When cubic Cu(553) surface (Fm-3m) (off-cut from (111), not reconstructed) is calculated with LDA on rescaled PBEsol geometries (remark: not checked against measurements), the surface energy is 1.95 J/m2. As measured, Cu (Fm-3m) has a mean surface energy of 1.67 J/m² (solid-vapour, used for boundary data at 1065 C).